Relaxed structures from a DFT study of Ru on Ti's site at the coherent twin boundary through the cations on (111) in TiN (Fm-3m)

They can include metastable forms and reference structures, such as a clean host or a free molecule. Learned potentials proposed many of the starting structures, and made any amorphous part.

A guest at one site (N126RuTi125), relaxed in r2SCAN:
252
Lattice="8.9782 0 0 -4.4891 7.7754 0 0 0 34.3876" pbc="T T T"
Ti 1.497 0.865 1.142
Ti 5.987 3.457 1.143
Ti 1.501 6.05 1.13
Ti 4.492 0.866 1.154
Ti 7.485 0.866 1.152
Ti -0.001 3.457 1.154
Ti 2.996 3.458 1.154
Ti -1.496 6.046 1.154
Ti 4.493 6.049 1.152
N 0.002 1.728 2.371
N 2.992 1.727 2.367
N 5.987 1.729 2.365
N -1.496 4.32 2.366
N 1.496 4.316 2.363
N 4.491 4.32 2.365
N -2.992 6.913 2.371
N -0.003 6.913 2.363
N 2.997 6.914 2.362
Ti 0.005 0.003 3.593
Ti 2.98 0.008 3.595
Ti 1.497 2.577 3.595
Ti 4.494 2.594 3.583
Ti 7.472 2.596 3.582
Ti 0.01 5.189 3.576
Ti 2.985 5.187 3.573
Ti 5.985 5.173 3.582
Ti 1.495 7.767 3.573
N 1.493 0.862 4.838
N 4.487 0.866 4.813
N 7.485 0.871 4.818
N -0.005 3.449 4.819
N 2.994 3.453 4.813
N 5.987 3.456 4.823
N -1.504 6.047 4.819
N 4.497 6.046 4.818
N 1.507 6.054 4.795
Ti 5.98 1.732 6.026
Ti -1.5 4.318 6.043
Ti 1.492 4.343 6.009
Ti 4.49 4.313 6.026
Ti 0.018 6.896 6.009
Ti 2.964 6.895 6.019
Ti 0.017 1.726 6.066
Ti 2.982 1.722 6.062
Ti -2.986 6.927 6.066
N -1.491 2.589 7.234
N 4.476 2.584 7.238
N 1.528 2.67 7.2
N -2.993 5.19 7.234
N -0.005 5.18 7.226
N 2.988 5.182 7.226
N 4.396 7.721 7.209
N -1.413 7.764 7.2
N 1.492 7.773 7.226
Ru 1.206 0.696 8.524
Ti 4.486 0.838 8.524
Ti 7.435 0.851 8.524
Ti 0.024 3.445 8.524
Ti 2.969 3.466 8.524
Ti 5.976 3.45 8.524
Ti 1.477 6.036 8.524
Ti 4.454 6.013 8.524
Ti -1.494 6.074 8.524
N -1.491 2.589 9.815
N 4.476 2.584 9.811
N 1.528 2.67 9.849
N -2.993 5.19 9.815
N -0.005 5.18 9.822
N 2.988 5.182 9.823
N 4.396 7.721 9.839
N -1.413 7.764 9.849
N 1.492 7.773 9.823
Ti 0.017 1.726 10.982
Ti 2.982 1.722 10.986
Ti 5.98 1.732 11.022
Ti -1.5 4.318 11.005
Ti 1.492 4.343 11.04
Ti 4.49 4.313 11.022
Ti -2.986 6.927 10.982
Ti 0.018 6.896 11.04
Ti 2.964 6.895 11.03
N 1.493 0.862 12.211
N 4.487 0.866 12.236
N 7.485 0.871 12.23
N -0.005 3.449 12.229
N 2.994 3.453 12.236
N 5.987 3.456 12.226
N -1.504 6.047 12.229
N 4.497 6.046 12.23
N 1.507 6.054 12.254
Ti 0.005 0.003 13.456
Ti 2.98 0.008 13.454
Ti 1.497 2.577 13.454
Ti 4.494 2.594 13.466
Ti 7.472 2.596 13.466
Ti 0.01 5.189 13.472
Ti 2.985 5.187 13.476
Ti 5.985 5.173 13.466
Ti 1.495 7.767 13.476
N 0.002 1.728 14.677
N 2.992 1.727 14.681
N 5.987 1.729 14.684
N -1.496 4.32 14.682
N 1.496 4.316 14.685
N 4.491 4.32 14.684
N -2.992 6.913 14.677
N -0.003 6.913 14.685
N 2.997 6.914 14.687
Ti 1.497 0.865 15.906
Ti 4.492 0.866 15.895
Ti 7.485 0.866 15.896
Ti -0.001 3.457 15.895
Ti 2.996 3.458 15.895
Ti 5.987 3.457 15.906
Ti -1.496 6.046 15.895
Ti 1.501 6.05 15.918
Ti 4.493 6.049 15.896
N 0.001 0 17.123
N 2.994 0 17.122
N 5.986 0.002 17.124
N -1.494 2.592 17.123
N 1.497 2.593 17.122
N 4.488 2.591 17.123
N -2.991 5.185 17.123
N 0 5.184 17.123
N 2.995 5.183 17.124
Ti 0 1.728 18.347
Ti 2.993 1.728 18.348
Ti 5.986 1.725 18.345
Ti -1.493 4.322 18.345
Ti 1.496 4.318 18.347
Ti 4.487 4.322 18.345
Ti -2.993 6.911 18.347
Ti -0.002 6.912 18.347
Ti 2.995 6.912 18.347
N 1.497 0.865 19.564
N 4.491 0.865 19.564
N 7.483 0.865 19.565
N 0 3.456 19.564
N 2.994 3.457 19.564
N 5.986 3.456 19.562
N -1.496 6.048 19.564
N 1.497 6.048 19.562
N 4.49 6.048 19.565
Ti 0.002 0.001 20.778
Ti 2.995 0.001 20.778
Ti 5.986 0.001 20.78
Ti -1.495 2.592 20.779
Ti 1.498 2.593 20.778
Ti 4.49 2.592 20.779
Ti -2.992 5.185 20.779
Ti 0.001 5.184 20.78
Ti 2.994 5.184 20.78
N 0.001 1.729 22.015
N 2.993 1.728 22.015
N 5.986 1.728 22.016
N -1.495 4.32 22.015
N 1.497 4.319 22.016
N 4.49 4.32 22.016
N -2.992 6.912 22.015
N 0 6.912 22.016
N 2.994 6.912 22.015
Ti 1.497 0.864 23.234
Ti 4.49 0.865 23.236
Ti 7.482 0.864 23.236
Ti 0.001 3.457 23.236
Ti 2.994 3.457 23.236
Ti 5.987 3.456 23.233
Ti -1.495 6.048 23.236
Ti 1.497 6.048 23.234
Ti 4.489 6.048 23.236
N 0.001 0.001 24.424
N 2.994 0 24.424
N 5.986 0.001 24.424
N -1.495 2.592 24.424
N 1.497 2.593 24.424
N 4.49 2.592 24.424
N -2.992 5.185 24.424
N 0.001 5.184 24.424
N 2.994 5.184 24.424
Ti 0.001 1.728 25.718
Ti 2.994 1.728 25.718
Ti 5.987 1.729 25.718
Ti -1.496 4.32 25.718
Ti 1.498 4.32 25.718
Ti 4.491 4.32 25.718
Ti -2.992 6.912 25.718
Ti 0.001 6.912 25.718
Ti 2.994 6.912 25.718
N 0.001 0.001 27.012
N 2.994 0 27.012
N 5.986 0.001 27.012
N -1.495 2.592 27.012
N 1.497 2.593 27.012
N 4.49 2.592 27.012
N -2.992 5.185 27.012
N 0.001 5.184 27.012
N 2.994 5.184 27.012
Ti 1.497 0.864 28.202
Ti 4.49 0.865 28.2
Ti 7.482 0.864 28.2
Ti 0.001 3.457 28.2
Ti 2.994 3.457 28.2
Ti 5.987 3.456 28.203
Ti -1.495 6.048 28.2
Ti 1.497 6.048 28.202
Ti 4.489 6.048 28.2
N 0.001 1.729 29.421
N 2.993 1.728 29.421
N 5.986 1.728 29.42
N -1.495 4.32 29.421
N 1.497 4.319 29.42
N 4.49 4.32 29.42
N -2.992 6.912 29.421
N 0 6.912 29.42
N 2.994 6.912 29.421
Ti 0.002 0.001 30.658
Ti 2.995 0.001 30.658
Ti 5.986 0.001 30.656
Ti -1.495 2.592 30.657
Ti 1.498 2.593 30.658
Ti 4.49 2.592 30.657
Ti -2.992 5.185 30.657
Ti 0.001 5.184 30.656
Ti 2.994 5.184 30.656
N 1.497 0.865 31.872
N 4.491 0.865 31.872
N 7.483 0.865 31.871
N 0 3.456 31.872
N 2.994 3.457 31.872
N 5.986 3.456 31.874
N -1.496 6.048 31.872
N 1.497 6.048 31.874
N 4.49 6.048 31.871
Ti 0 1.728 33.089
Ti 2.993 1.728 33.088
Ti 5.986 1.725 33.091
Ti -1.493 4.322 33.091
Ti 1.496 4.318 33.089
Ti 4.487 4.322 33.091
Ti -2.993 6.911 33.089
Ti -0.002 6.912 33.089
Ti 2.995 6.912 33.089
N 0.001 0 34.313
N 2.994 0 34.314
N 5.986 0.002 34.312
N -1.494 2.592 34.313
N 1.497 2.593 34.314
N 4.488 2.591 34.313
N -2.991 5.185 34.313
N 0 5.184 34.313
N 2.995 5.183 34.312

A guest at one site (N126RuTi125), relaxed in r2SCAN:
252
Lattice="8.9782 0 0 -4.4891 7.7754 0 0 0 34.3876" pbc="T T T"
Ti 1.496 0.864 1.144
Ti 5.981 3.453 1.142
Ti 1.493 6.046 1.132
Ti 4.486 0.865 1.152
Ti 7.478 0.865 1.154
Ti -0.002 3.454 1.153
Ti 2.992 3.452 1.152
Ti -1.499 6.046 1.153
Ti 4.488 6.044 1.154
N 0.001 1.726 2.369
N 2.992 1.727 2.372
N 5.985 1.728 2.367
N -1.499 4.318 2.363
N 1.495 4.315 2.363
N 4.488 4.319 2.367
N -2.994 6.913 2.369
N -0.005 6.913 2.363
N 2.994 6.912 2.362
Ti 0.008 0.005 3.592
Ti 2.983 0.004 3.594
Ti -1.498 2.599 3.584
Ti 1.495 2.581 3.594
Ti 4.499 2.598 3.581
Ti -2.987 5.178 3.584
Ti 0.006 5.187 3.574
Ti 2.984 5.189 3.573
Ti 1.497 7.765 3.573
N 1.502 0.867 4.838
N 4.485 0.873 4.823
N 7.483 0.865 4.813
N -0.002 3.448 4.816
N 2.999 3.448 4.823
N 5.986 3.456 4.819
N -1.504 6.05 4.816
N 1.482 6.039 4.793
N 4.491 6.048 4.813
Ti 5.997 1.736 6.034
Ti -1.497 4.319 6.02
Ti 1.495 4.339 6.015
Ti 4.502 4.326 6.034
Ti 0.016 6.9 6.015
Ti 2.962 6.894 6.01
Ti 0.006 1.701 6.066
Ti 2.985 1.723 6.087
Ti -3.013 6.93 6.066
N 5.985 0 7.224
N -1.48 2.584 7.236
N 4.516 2.607 7.22
N 1.466 2.674 7.207
N -2.992 5.202 7.236
N 0 5.184 7.229
N 2.992 5.184 7.224
N -1.44 7.708 7.207
N 4.399 7.724 7.189
Ti 7.499 0.826 8.524
Ti 4.533 0.861 8.524
Ru 1.959 1.131 8.524
Ti -0.008 3.494 8.524
Ti 3.013 3.496 8.524
Ti 6.008 3.469 8.524
Ti -1.467 6.022 8.524
Ti 1.509 6.055 8.524
Ti 4.465 6.082 8.524
N 5.985 0 9.825
N -1.48 2.584 9.812
N 4.516 2.607 9.828
N 1.466 2.674 9.841
N -2.992 5.202 9.812
N 0 5.184 9.82
N 2.992 5.184 9.825
N -1.44 7.708 9.841
N 4.399 7.724 9.86
Ti 0.006 1.701 10.982
Ti 2.985 1.723 10.961
Ti 5.997 1.736 11.014
Ti -1.497 4.319 11.028
Ti 1.495 4.339 11.033
Ti 4.502 4.326 11.014
Ti -3.013 6.93 10.982
Ti 0.016 6.9 11.033
Ti 2.962 6.894 11.039
N 1.502 0.867 12.211
N 4.485 0.873 12.226
N 7.483 0.865 12.236
N -0.002 3.448 12.232
N 2.999 3.448 12.226
N 5.986 3.456 12.229
N -1.504 6.05 12.232
N 4.491 6.048 12.236
N 1.482 6.039 12.255
Ti 0.008 0.005 13.457
Ti 2.983 0.004 13.454
Ti -1.498 2.599 13.465
Ti 1.495 2.581 13.454
Ti 4.499 2.598 13.468
Ti -2.987 5.178 13.465
Ti 0.006 5.187 13.474
Ti 2.984 5.189 13.476
Ti 1.497 7.765 13.476
N 0.001 1.726 14.679
N 2.992 1.727 14.676
N 5.985 1.728 14.681
N -1.499 4.318 14.686
N 1.495 4.315 14.685
N 4.488 4.319 14.681
N -2.994 6.913 14.679
N -0.005 6.913 14.685
N 2.994 6.912 14.686
Ti 1.496 0.864 15.905
Ti 4.486 0.865 15.896
Ti 7.478 0.865 15.894
Ti -0.002 3.454 15.895
Ti 2.992 3.452 15.896
Ti 5.981 3.453 15.907
Ti -1.499 6.046 15.895
Ti 1.493 6.046 15.917
Ti 4.488 6.044 15.894
N 5.984 0 17.123
N -1.496 2.591 17.123
N 1.495 2.592 17.122
N 4.487 2.59 17.124
N -2.994 5.184 17.123
N -0.003 5.182 17.124
N 2.993 5.182 17.123
N -1.497 7.774 17.122
N 4.487 7.774 17.121
Ti -0.001 1.727 18.348
Ti 2.992 1.728 18.345
Ti 5.985 1.724 18.345
Ti -1.496 4.32 18.346
Ti 1.496 4.318 18.347
Ti 4.486 4.321 18.345
Ti -2.994 6.911 18.348
Ti -0.002 6.912 18.347
Ti 2.993 6.912 18.348
N 1.496 0.863 19.563
N 4.488 0.863 19.565
N 7.48 0.864 19.564
N -0.001 3.455 19.564
N 2.992 3.455 19.565
N 5.984 3.455 19.562
N -1.498 6.047 19.564
N 1.495 6.047 19.562
N 4.488 6.046 19.564
Ti 1.494 2.591 20.778
Ti 4.488 2.591 20.779
Ti 7.481 2.591 20.778
Ti -0.002 5.183 20.779
Ti 2.991 5.183 20.78
Ti 5.984 5.183 20.778
Ti -1.499 7.774 20.778
Ti 1.495 7.774 20.78
Ti 4.487 7.774 20.777
N -0.001 1.727 22.015
N 2.992 1.727 22.015
N 5.984 1.727 22.015
N -1.498 4.319 22.015
N 1.495 4.318 22.015
N 4.487 4.319 22.015
N -2.994 6.911 22.015
N -0.002 6.911 22.015
N 2.992 6.911 22.016
Ti 1.496 0.864 23.234
Ti 4.488 0.863 23.236
Ti 7.48 0.864 23.235
Ti -0.001 3.456 23.235
Ti 2.991 3.455 23.236
Ti 5.984 3.455 23.233
Ti -1.497 6.047 23.235
Ti 1.495 6.047 23.234
Ti 4.488 6.046 23.235
N 5.984 -0.001 24.424
N 1.495 2.591 24.424
N 4.488 2.591 24.424
N 7.481 2.591 24.424
N -0.001 5.183 24.424
N 2.991 5.183 24.424
N 5.984 5.183 24.424
N -1.498 7.774 24.424
N 4.487 7.774 24.424
Ti -0.001 1.727 25.718
Ti 2.991 1.727 25.718
Ti 5.984 1.728 25.718
Ti -1.498 4.319 25.718
Ti 1.495 4.319 25.718
Ti 4.488 4.319 25.718
Ti -2.994 6.911 25.718
Ti -0.002 6.911 25.718
Ti 2.991 6.911 25.718
N 5.984 -0.001 27.012
N 1.495 2.591 27.012
N 4.488 2.591 27.012
N 7.481 2.591 27.012
N -0.001 5.183 27.012
N 2.991 5.183 27.012
N 5.984 5.183 27.012
N -1.498 7.774 27.012
N 4.487 7.774 27.012
Ti 1.496 0.864 28.202
Ti 4.488 0.863 28.2
Ti 7.48 0.864 28.201
Ti -0.001 3.456 28.201
Ti 2.991 3.455 28.2
Ti 5.984 3.455 28.203
Ti -1.497 6.047 28.201
Ti 1.495 6.047 28.202
Ti 4.488 6.046 28.201
N -0.001 1.727 29.421
N 2.992 1.727 29.421
N 5.984 1.727 29.421
N -1.498 4.319 29.421
N 1.495 4.318 29.421
N 4.487 4.319 29.421
N -2.994 6.911 29.421
N -0.002 6.911 29.421
N 2.992 6.911 29.42
Ti 1.494 2.591 30.658
Ti 4.488 2.591 30.657
Ti 7.481 2.591 30.658
Ti -0.002 5.183 30.657
Ti 2.991 5.183 30.656
Ti 5.984 5.183 30.658
Ti -1.499 7.774 30.658
Ti 1.495 7.774 30.656
Ti 4.487 7.774 30.659
N 1.496 0.863 31.873
N 4.488 0.863 31.872
N 7.48 0.864 31.872
N -0.001 3.455 31.872
N 2.992 3.455 31.872
N 5.984 3.455 31.874
N -1.498 6.047 31.872
N 1.495 6.047 31.874
N 4.488 6.046 31.872
Ti -0.001 1.727 33.088
Ti 2.992 1.728 33.091
Ti 5.985 1.724 33.091
Ti -1.496 4.32 33.09
Ti 1.496 4.318 33.089
Ti 4.486 4.321 33.091
Ti -2.994 6.911 33.088
Ti -0.002 6.912 33.089
Ti 2.993 6.912 33.088
N 5.984 0 34.313
N -1.496 2.591 34.313
N 1.495 2.592 34.314
N 4.487 2.59 34.313
N -2.994 5.184 34.313
N -0.003 5.182 34.312
N 2.993 5.182 34.313
N -1.497 7.774 34.314
N 4.487 7.774 34.315

A guest at one site (N126RuTi125), relaxed in r2SCAN:
252
Lattice="8.9782 0 0 -4.4891 7.7754 0 0 0 34.3876" pbc="T T T"
Ti 1.496 0.864 1.143
Ti 4.49 0.864 1.147
Ti 7.481 0.864 1.147
Ti -0.001 3.457 1.147
Ti 2.994 3.457 1.147
Ti 5.985 3.456 1.14
Ti -1.496 6.046 1.147
Ti 1.496 6.048 1.13
Ti 4.489 6.046 1.147
N 0.001 1.727 2.364
N 2.992 1.727 2.364
N 5.985 1.731 2.36
N -1.499 4.318 2.36
N 1.496 4.314 2.357
N 4.492 4.318 2.36
N -2.993 6.913 2.364
N -0.005 6.914 2.357
N 2.997 6.914 2.357
Ti 0.007 0.004 3.588
Ti 2.986 0.004 3.588
Ti 1.496 2.584 3.588
Ti 4.493 2.594 3.578
Ti 7.478 2.594 3.578
Ti 0.005 5.186 3.562
Ti 2.988 5.186 3.562
Ti 5.985 5.179 3.578
Ti 1.496 7.77 3.562
N 1.496 0.864 4.813
N 4.491 0.868 4.809
N 7.48 0.868 4.809
N -0.005 3.455 4.809
N 2.997 3.455 4.809
N 5.985 3.456 4.82
N -1.499 6.044 4.809
N 1.496 6.048 4.768
N 4.492 6.044 4.809
Ti 5.985 1.729 6.035
Ti -1.497 4.319 6.035
Ti 1.496 4.347 6.008
Ti 4.49 4.319 6.035
Ti 0.024 6.898 6.008
Ti 2.969 6.898 6.008
Ti 0.032 1.709 6.068
Ti 2.961 1.709 6.068
Ti -2.993 6.948 6.068
N -1.487 2.587 7.229
N 4.48 2.587 7.229
N 1.496 2.682 7.157
N -2.993 5.194 7.229
N 0.002 5.185 7.217
N 2.991 5.185 7.217
N -1.418 7.73 7.157
N 4.411 7.73 7.157
N 1.496 7.773 7.217
Ti 4.485 0.849 8.507
Ti 7.486 0.849 8.507
Ti 0.015 3.459 8.507
Ti 2.977 3.459 8.507
Ti 5.985 3.456 8.53
Ti 1.496 6.048 8.522
Ti -1.486 6.059 8.507
Ti 4.478 6.059 8.507
Ru 1.496 0.864 9.081
N -1.493 2.59 9.819
N 4.485 2.59 9.819
N 1.496 2.75 9.828
N -2.993 5.188 9.819
N 0.004 5.186 9.822
N 2.989 5.186 9.822
N -1.359 7.696 9.828
N 4.352 7.696 9.828
N 1.496 7.77 9.822
Ti 0.011 1.722 10.98
Ti 2.982 1.722 10.98
Ti 5.985 1.723 11.012
Ti -1.492 4.322 11.012
Ti 1.496 4.336 11.043
Ti 4.485 4.322 11.012
Ti -2.993 6.924 10.98
Ti 0.014 6.903 11.043
Ti 2.978 6.903 11.043
N 1.496 0.864 12.243
N 4.485 0.873 12.235
N 7.486 0.873 12.235
N -0.006 3.448 12.235
N 2.998 3.448 12.235
N 5.985 3.456 12.228
N -1.506 6.047 12.235
N 1.496 6.048 12.245
N 4.499 6.047 12.235
Ti 0.001 0 13.473
Ti 2.992 0 13.473
Ti 1.496 2.591 13.473
Ti 4.499 2.597 13.478
Ti 7.472 2.597 13.478
Ti 0.008 5.188 13.492
Ti 2.985 5.188 13.492
Ti 5.985 5.173 13.478
Ti 1.496 7.766 13.492
N 0.001 1.727 14.686
N 2.992 1.727 14.686
N 5.985 1.728 14.687
N -1.497 4.32 14.687
N 1.496 4.317 14.695
N 4.489 4.32 14.687
N -2.993 6.913 14.686
N -0.003 6.913 14.695
N 2.995 6.913 14.695
Ti 1.496 0.864 15.912
Ti 4.49 0.866 15.9
Ti 7.481 0.866 15.9
Ti -0.002 3.456 15.9
Ti 2.995 3.456 15.9
Ti 5.985 3.456 15.905
Ti -1.497 6.046 15.9
Ti 1.496 6.048 15.904
Ti 4.49 6.046 15.9
N 2.993 0 17.127
N 5.985 0 17.129
N 8.978 0 17.127
N -1.495 2.591 17.129
N 1.496 2.593 17.127
N 4.488 2.591 17.129
N -2.993 5.185 17.129
N 0 5.184 17.129
N 2.992 5.184 17.129
Ti 0.002 1.727 18.353
Ti 2.991 1.727 18.353
Ti 5.985 1.728 18.353
Ti -1.497 4.32 18.353
Ti 1.496 4.316 18.353
Ti 4.489 4.32 18.353
Ti -2.993 6.913 18.353
Ti -0.003 6.913 18.353
Ti 2.996 6.913 18.353
N 1.496 0.864 19.569
N 4.49 0.864 19.568
N 7.481 0.864 19.568
N -0.001 3.456 19.568
N 2.994 3.456 19.568
N 5.985 3.456 19.568
N -1.496 6.046 19.568
N 1.496 6.048 19.566
N 4.489 6.046 19.568
Ti 0 0 20.779
Ti 2.993 0 20.779
Ti -1.496 2.591 20.78
Ti 1.496 2.592 20.779
Ti 4.488 2.591 20.78
Ti -2.993 5.184 20.78
Ti 0.001 5.184 20.782
Ti 2.992 5.184 20.782
Ti 1.496 7.774 20.782
N 0 1.728 22.018
N 2.993 1.728 22.018
N 5.985 1.728 22.018
N -1.497 4.32 22.018
N 1.496 4.319 22.018
N 4.489 4.32 22.018
N -2.993 6.912 22.018
N -0.001 6.912 22.018
N 2.994 6.912 22.018
Ti 1.496 0.864 23.239
Ti 4.49 0.863 23.238
Ti 7.481 0.863 23.238
Ti 0 3.457 23.238
Ti 2.992 3.457 23.238
Ti 5.985 3.456 23.237
Ti -1.495 6.047 23.238
Ti 1.496 6.048 23.236
Ti 4.488 6.047 23.238
N 0 0 24.425
N 2.993 0 24.425
N 5.985 0 24.425
N -1.496 2.592 24.424
N 1.496 2.592 24.425
N 4.489 2.592 24.424
N -2.993 5.184 24.424
N 0 5.184 24.425
N 2.993 5.184 24.425
Ti 0 1.728 25.717
Ti 2.992 1.728 25.717
Ti 5.985 1.728 25.718
Ti -1.497 4.32 25.718
Ti 1.496 4.319 25.717
Ti 4.489 4.32 25.718
Ti -2.993 6.912 25.717
Ti -0.001 6.912 25.717
Ti 2.993 6.912 25.717
N 0 0 27.011
N 2.993 0 27.011
N 5.985 0 27.011
N -1.497 2.592 27.011
N 1.496 2.592 27.011
N 4.489 2.592 27.011
N -2.993 5.183 27.011
N 0 5.184 27.011
N 2.993 5.184 27.011
Ti 1.496 0.864 28.203
Ti 4.489 0.864 28.2
Ti 7.482 0.864 28.2
Ti 0 3.456 28.2
Ti 2.992 3.456 28.2
Ti 5.985 3.456 28.2
Ti -1.496 6.048 28.2
Ti 1.496 6.048 28.199
Ti 4.489 6.048 28.2
N -0.001 1.728 29.419
N 2.993 1.728 29.419
N 5.985 1.728 29.419
N -1.497 4.319 29.419
N 1.496 4.319 29.419
N 4.49 4.319 29.419
N -2.993 6.911 29.419
N 0 6.912 29.419
N 2.993 6.912 29.419
Ti 0.001 0.001 30.655
Ti 2.992 0.001 30.655
Ti 5.985 -0.001 30.654
Ti -1.495 2.591 30.655
Ti 1.496 2.591 30.655
Ti 4.488 2.591 30.655
Ti -2.993 5.185 30.655
Ti 0.001 5.184 30.654
Ti 2.992 5.184 30.654
N 1.496 0.864 31.87
N 4.489 0.864 31.869
N 7.482 0.864 31.869
N 0 3.456 31.869
N 2.993 3.456 31.869
N 5.985 3.456 31.869
N -1.496 6.047 31.869
N 1.496 6.048 31.871
N 4.489 6.047 31.869
Ti -0.001 1.728 33.085
Ti 2.993 1.728 33.085
Ti 5.985 1.727 33.087
Ti -1.496 4.32 33.087
Ti 1.496 4.317 33.085
Ti 4.489 4.32 33.087
Ti -2.993 6.911 33.085
Ti -0.002 6.913 33.085
Ti 2.995 6.913 33.085
N 0 0 34.31
N 2.993 0 34.31
N 5.985 0.002 34.306
N -1.495 2.591 34.309
N 1.496 2.592 34.31
N 4.488 2.591 34.309
N -2.993 5.185 34.309
N -0.001 5.183 34.306
N 2.994 5.183 34.306
